## MgCdZnO3 in Cm
SevenNet-0+D3(BJ) (machine-learned potential) results
bulk modulus: 116 GPa

## In2GaAlSb3As in Pmm2
PET-OMat-S (machine-learned potential) results
bulk modulus: 44 GPa

## Nb2WVO8 in Cmm2
SevenNet-l3i5 (machine-learned potential) results
remark: not the ground state; doubtful: it relaxed to a cell whose proportions differ from the given one's by over 8%
bulk modulus: 175 GPa

## SiSeS in I2_12_12_1
PBEsol+D3 results
remark: doubtful: it relaxed to a cell whose proportions differ from the given one's by over 8%
bulk modulus: 31 GPa

## Ti2SiGe in P-6m2
PET-OMat-S (machine-learned potential) results
bulk modulus: 99 GPa

## K5Ca2P3 in I4/mmm
PBE results
bulk modulus: 22 GPa

## Sc2Sb2Se3Te3 in Pm
SevenNet-0 (machine-learned potential) results
bulk modulus: 12 GPa

## L12 FeNi3 in Pm-3m
PBEsol results
bulk modulus: 224 GPa

## TiNbN2 in P3m1
SevenNet-l3i5 (machine-learned potential) results
bulk modulus: 202 GPa

## CsCl-type cobalt aluminide
EAM (force field) results
bulk modulus: 131 GPa
experiment: bulk modulus = 162 GPa (CsCl type)

## In4AlGa3O12 in R3
PBE results
bulk modulus: 160 GPa

## TaWCN in Pmm2
PBEsol results
bulk modulus: 384 GPa